{"formula": "intermetallic Zr2Ti3Ir", "sg": "R-3m, rhombohedral", "xc": "r2SCAN", "phonon contribution to the basal-plane electrical resistivity at room temperature [μΩ·cm]": 62.52, "c-axis ρ_e-ph at room temperature [μΩ·cm]": 50.22, "e-ph coupling constant": 0.463, "mean free path of electrons at room temperature [nm]": 2.745}
{"formula": "tin germanide SnGe3", "sg": "Cm, monoclinic", "xc": "vdW-DF3-opt2", "DOS within ~0.4 eV of E_F [states/eV per atom]": 0.066}
{"formula": "CIn2O", "sg": "R-3m, rhombohedral", "xc": "r2SCAN", "ρ [g cm⁻³]": 7.240, "avg. NN distance r_NN [Å]": 2.238, "lattice parameter a [Å]": 3.472, "c-axis lattice parameter [Å]": 33.97, "average distance from the In site to its first coordination shell [Å]": 2.310}
{"formula": "CGeSi4", "sg": "Imm2, orthorhombic", "xc": "r2SCAN", "volume per atom [Å³/atom]": 17.1}
{"formula": "barium platinum silver nitride Ba2PtAgN", "sg": "P4/mmm, tetragonal", "xc": "WC", "DOS within ~0.2 eV of E_F [states/eV per atom]": 0.401}
{"formula": "In2NSb", "sg": "Pmc21, orthorhombic", "xc": "r2SCAN", "DOS within ~0.2 eV of E_F [states/eV per atom]": 0.188}
{"formula": "strontium lanthanum selenide SrLa2Se3", "sg": "P-3m1, trigonal", "xc": "HSE06", "ΔE_f [eV/atom]": -2.21}
{"formula": "FH2K3", "sg": "Immm, orthorhombic", "xc": "DD-PBE0", "theoretical E_g [eV]": 6.94}
{"formula": "Hf2S4Te2Zr", "sg": "P3m1, trigonal", "case": "at p = 2 GPa", "xc": "HSE03", "theoretical E_g [eV]": 0.00}
{"formula": "cesium sodium palladium hydride CsNaPdH2", "sg": "I4mm, tetragonal", "xc": "HISS", "theoretical E_g [eV]": 1.01}
{"formula": "CaPd2AgZn2", "sg": "P-3m1", "xc": "HSE06", "DOS within ~0.2 eV of E_F [states/eV per atom]": 0.307, "Hill shear modulus [GPa]": 23.89, "VRH Young's modulus [GPa]": 64.04, "elastic stiffness coefficient c11 [GPa]": 130.2, "elastic stiffness coefficient c12 [GPa]": 84.01, "elastic stiffness coefficient c13 [GPa]": 41.39}
{"formula": "barium hafnium manganese oxide Ba2HfMnO6", "sg": "Fm-3m, cubic", "xc": "HSE06", "remark": "not the ground state; doubtful", "directional harmonic mean hole mass ⟨1/m_h*⟩⁻¹ [m₀]": 1.162}